| Compound | Symmetry | Method | Result |
|---|---|---|---|
| K₆O₂Se | P-31m, trigonal | DFT-LDA | formation energy -1.21 eV/atom |
| antiperovskite Fe₃ZnC | - | r2SCAN meta-GGA | calculated band gap 0.00 eV |
| ZrRhPdCu | Pmmm, orthorhombic | PET-OMAD-S (machine-learned potential) | shear modulus (Hill average) 79.56 GPa; Young's modulus (Hill average) 207.8 GPa; Poisson's ratio (Hill average) 0.306; longitudinal speed of sound in a polycrystal 5.268 km/s; transverse speed of sound in a polycrystal 2.786 km/s; elastic Debye temperature 378.1 K |
| ordered LaGe₀.₅Si₀.₅ | Pmc2₁, orthorhombic | r2SCAN meta-GGA | resistivity at 300 K 72.6 μΩ cm |